DD-PBE0 on HSE06 geometries run on alpha-Al2O3 (space group R-3c), C on O's site next to interstitial Cu, charge +1, spin 1, about C1 symmetry finished: total spin population on the Al atoms = 0.14 electrons, total spin population on the C atoms = 0.91 electrons, total spin population on the Cu atoms = 0.57 electrons, total spin population on the O atoms = 0.39 electrons
DFT-HSE06 run on wurtzite AlN (space group P63mc), Ge on Al's site next to interstitial N, charge +1, spin 1/2, about Cs symmetry finished: total spin population on the Al atoms = 0.06 electrons, total spin population on the Ge atoms = -0.01 electrons, total spin population on the N atoms = 0.94 electrons